Simulation summary

Calculations on Nowotny–Juza LiMgAs with r2SCAN meta-GGA yield a magnetic moment per atom of 0.00 μB/atom. With r2SCAN meta-GGA, we obtain for interstitial P in MnP-type PdGe (Pnma) (remark: with the framework broken) a binding energy of a single interstitial P atom of -2.56 eV. Calculations on Sr$_{5}$Pt$_{2}$Zn$_{5}$ (Cmcm) with r2SCAN meta-GGA yield a V/N of 26.6 Å^3/atom. Calculations on Ni3B (Pnma) with r2SCAN meta-GGA yield a maximum phonon frequency ω$_{max}$ at the Gamma point (no NAC) of 653 cm⁻¹. Calculations on the PbGe(BO$_{3}$)$_{2}$(01$\bar{1}$8) surface (R$\bar{3}$) with r2SCAN meta-GGA yield a γ$_{surf}$ of 0.75 J/m2. Calculations on the (10-1) surface of Dy3Er2S6 (C2/m) with r2SCAN meta-GGA yield a H$_{2}$ adsorption energy ΔE$_{ads}$ in the molecular state from r2SCAN of -0.18 eV. With HSE06 with spin-orbit coupling where it matters, averaged at 300 K, over all directions, we obtain for B3 BeSe an avg. m$_{h}$* at the HSE06 level of 0.54 m₀. With r2SCAN meta-GGA, we obtain for the Zr$_{6}$RuO(101) surface (P$\bar{1}$) a γ$_{surf}$ of 1.95 J/m2.